With PBE, we obtain for AgLiO6Ta2 (R32) (remark: doubtful) a harmonic mean of the directional hole effective masses of 1.853 m₀. With PBE+U, we obtain for ScBi2FeO6 (R3) (-2% biaxial strain in the (0001) plane) a harmonic mean of the directional hole effective masses of 1.869 m₀ and a largest local spin magnetic moment μ_spin of 4.244 μ_B. With PBE, we obtain for Ca2Mg4AsBi3 (Cm) a harmonic mean of the directional hole effective masses of 0.111 m₀. Calculations on ordered W0.5Mo0.5Te2 (Cc) with optB88-vdW yield a harmonic mean of the directional hole effective masses of 1.327 m₀. With WC, we obtain for HfSiC2 (P3m1) a harmonic mean of the directional hole effective masses of 0.778 m₀. Calculations on AlGaO6Sc2 (R3) ([0001], [1-100] shear strain component = +2.25%) with PBE (remark: doubtful) yield a harmonic mean of the directional hole effective masses of 1.555 m₀. Calculations on HfO6Pb2Zr (I4/m) with PBE yield a harmonic mean of the directional hole effective masses of 0.760 m₀. With rev-vdW-DF2, we obtain for BaSrHf2O6 (P4/mmm) (remark: doubtful) a harmonic mean of the directional hole effective masses of 1.153 m₀. With PBEsol, we obtain for Al3O8ScZn2 (R-3m) a harmonic mean of the directional hole effective masses of 1.314 m₀. With r2SCAN, we obtain for α-cristobalite-like carbon dioxide a harmonic mean of the directional hole effective masses of 1.402 m₀. With r2SCAN+D3(BJ), we obtain for ordered HfS1.4Se0.6 (P3m1) a harmonic mean of the directional hole effective masses of 0.276 m₀. With PBE, we obtain for BiCl4Cu (R-3m) (remark: doubtful) a harmonic mean of the directional hole effective masses of 1.556 m₀. With PBE+D3, we obtain for ordered KI0.75Cl0.25 (Pm-3m) a harmonic mean of the directional hole effective masses of 1.169 m₀. With SCAN, we obtain for BaCaW2O8 (I-4) (at 15 GPa) a harmonic mean of the directional hole effective masses of 1.661 m₀. With PBE+D3(BJ), we obtain for Ga2TeSe (P3m1) a harmonic mean of the directional hole effective masses of 0.128 m₀. Calculations on Cd2F6Hg (P-3m1) with PBEsol (remark: doubtful) yield a harmonic mean of the directional hole effective masses of 2.779 m₀. Calculations on Al2BN6Sc3 (Cm) with optB88-vdW yield a harmonic mean of the directional hole effective masses of 1.291 m₀. With r2SCAN, we obtain for Cu3NbS2Se2 (Cmm2) a harmonic mean of the directional hole effective masses of 0.678 m₀. With optB86b-vdW, we obtain for GaB3N2As2 (Pmm2) (remark: doubtful: the gap is so narrow that the bands may be inverted) a harmonic mean of the directional hole effective masses of 0.309 m₀. With r2SCAN, we obtain for Al7As3Sb4 (Cm) a harmonic mean of the directional hole effective masses of 0.326 m₀. Calculations on AlInN4Sc2 (Pmmm) with PBEsol yield a harmonic mean of the directional hole effective masses of 0.385 m₀, a shear modulus (VRH average) of 145.3 GPa, an E_Hill of 353.9 GPa, an isotropic Poisson ratio (VRH) of 0.218 and a polycrystalline P-wave velocity of 8.556 km/s. With r2SCAN, we obtain for Al2InN3 (Cmc21) (-1% (001) biaxial strain) a harmonic mean of the directional hole effective masses of 0.683 m₀, a strain-induced change in total energy of 3.262 meV atom⁻¹ and a half-trace of the in-plane stress tensor (compression negative) of -4.208 GPa. With PBE, we obtain for hexagonal delafossite CuO2Sc (under 3 GPa pressure) (remark: doubtful) a harmonic mean of the directional hole effective masses of 2.019 m₀. With WC, we obtain for bismuth orthotantalate (I41/a) a harmonic mean of the directional hole effective masses of 1.418 m₀.